When a sheet of Zr2SSe3 (on the lattice of Sn2SSe3) is calculated with DFT-PBE, the conduction band minimum below the vacuum level is 5.17 eV.
When Hg3S2Se in P3m1 (at 3 GPa) is calculated with PBEsol+U, the atomic volume is 25.4 Å³/atom.
When barium zirconium tantalum oxide (Ba2ZrTaO6) in P4/mmm is calculated with LAK (remark: doubtful: it includes the strain energy of another functional's geometry), the E_form is -3.42 eV atom⁻¹.
When tantalum ruthenium phosphide (TaRuP2) in Pmm2 (on the lattice of TaNbP2) is calculated with DFT (LDA), the theoretical bandgap energy is 0.00 eV.
We ran DFT-PBE on the Ru-Fe-Ga compound RuFeGa2 in P4/mmm (at 6 GPa) (remark: doubtful) and found that its magnetization M is 0.26 Bohr magnetons per atom.
When GeSi9 in Cm (at 3 GPa) is calculated with SevenNet-l3i5 (machine-learned potential), the atomic volume is 20.1 Å³/atom.
We ran PBE0@PBE on tin magnesium oxide (SnMgO2) in P4mm (at 6 GPa) and found that its theoretical smallest valence-to-conduction band gap at the same k-point is 3.367 eV.
When a sheet of lithium aluminum chloride (LiAlCl4) is calculated with PET-OMAD-S (machine-learned potential), the E_form is -1.67 eV atom⁻¹.
When lanthanum nickel aluminum oxide (La2NiAlO6) in P4/mmm is calculated with DFT-PBEsol, the DOS near E_F (about ±0.2 eV) is 0.190 states/eV per atom.
We ran DFT-r2SCAN on ZrSi4GeN8 in I-4 (-0.8% biaxial strain in the (001) plane) and found that its CBM effective mass is 0.49 m_e.
When Hf3Zr2O4N in R3m is calculated with SevenNet-l3i5 (machine-learned potential), the bulk elastic modulus is 268 GPa.
We ran DFT (LDA) on the Nb-Ga-Bi compound NbGaBi in Cc (remark: doubtful: it includes the strain energy of another functional's geometry) and found that its E_form is 0.00 eV atom⁻¹.
We ran DFT-PBEsol on the Mo-Ni compound Mo3Ni in Pm-3m and found that its lowest ω_opt(Γ) (< 0 if imaginary) is 189.9 1/cm.
We ran SCAN on Al4P2AsSb in Cm (remark: doubtful) and found that its CBM effective mass is 0.33 m_e.
When bismuth vanadium sulfide (BiVS4) in P-6m2 (no spin) is calculated with PBE+D3(BJ), the theoretical bandgap energy is 0.00 eV.
We ran DFT-PBEsol on tetragonal Ruddlesden-Popper Sr3Hf2O7 in I4/mmm (at 4.5 GPa) and found that its CBM effective mass is 0.48 m_e.
When copper nickel selenide (CuNiSe2) in P3m1 (-2% biaxial strain in the (0001) plane) is calculated with DFT-r2SCAN, the DOS near E_F (about ±0.4 eV) is 0.509 states/eV per atom, the strain energy per atom is 8.011 meV/atom and the mean in-plane stress (negative in compression) is -3.353 GPa.
When AlVO4 in I-4m2 (on the lattice of GaVO4) is calculated with DFT-PBE, the mean distance to the closest neighbouring atom is 1.905 Å and the Al-site bond length averaged over the 4 nearest neighbours is 1.922 Å.
When RuPt in R-3m (+0.5% biaxial strain in the (0001) plane) is calculated with DFT-r2SCAN, the DOS near E_F (about ±0.2 eV) is 1.356 states/eV per atom, the mean magnitude of the group velocity on the Fermi surface is 4.536 10⁵ m/s, the strain energy per atom is 1.208 meV/atom and the mean in-plane stress (negative in compression) is 2.997 GPa.
When copper silver chloride (CuAgCl2) in P4/mmm is calculated with DFT-PBE (remark: without LO-TO splitting), the highest-frequency Γ mode without LO–TO splitting is 199 1/cm.
When gallium aluminum phosphide (Ga3AlP4) in Cm is calculated with rVV10, the CBM effective mass is 0.12 m_e.
When V3Co2NiSi3 in P3m1 (+1.6% uniaxial strain along [1-100], other dimensions held) is calculated with DFT-PBE, the DOS near E_F (about ±0.2 eV) is 0.472 states/eV per atom, the electron spin polarization in an energy window around E_F is 42.32 %, the largest single-site spin moment (m_max) is 0.531 Bohr magnetons, the strain energy per atom is 2.750 meV/atom and the applied uniaxial stress (σ > 0 for tension) is 4.199 GPa.
We ran DFT-PBEsol on a sheet of bismuth sulfide (Bi2S3) (+6% uniaxial strain along a shortest lattice vector) (remark: doubtful) and found that its hole eff. mass (directional harmonic avg.) is 0.699 m_e.
We ran DFT-PBEsol on lithium hafnium oxide (Li8HfO6) in R-3 (remark: doubtful) and found that its CBM effective mass is 1.49 m_e.
When Sn3PbGe4Si4 in Cm is calculated with DFT-r2SCAN (remark: doubtful: the gap is so narrow that the bands may be crossed or inverted), the theoretical bandgap energy is 0.07 eV.
When magnesium palladium fluoride (MgPdF4) in Cmmm (+2% biaxial strain in the (010) plane) is calculated with r²SCAN+rVV10, the DOS near E_F (about ±0.2 eV) is 0.892 states/eV per atom.
When Cd3HgSe2Te2 in Pmm2 (-2% biaxial strain in the (001) plane) is calculated with DFT-PBE, the theoretical bandgap energy is 0.00 eV.
When ZrSiO4 in I4_1/amd is calculated with DFT-r2SCAN, the theoretical smallest valence-to-conduction band gap at the same k-point is 5.534 eV.
We ran DFT (LDA) on TiSi5N8 in I-4 (at 3 GPa) and found that its atomic volume is 9.8 Å³/atom.
When TeCrO6 in Pm is calculated with PET-OMAD-S+D3(BJ) (machine-learned potential) (remark: without LO-TO splitting), the highest-frequency Γ mode without LO–TO splitting is 1049 1/cm.
We ran WC on C15 HfZn2 and found that its DOS near E_F (about ±0.2 eV) is 1.162 states/eV per atom.
When WZrS2Te2 in P-6m2 (+0.5% biaxial strain in the (0001) plane) is calculated with rVV10, the atomic volume is 24.7 Å³/atom.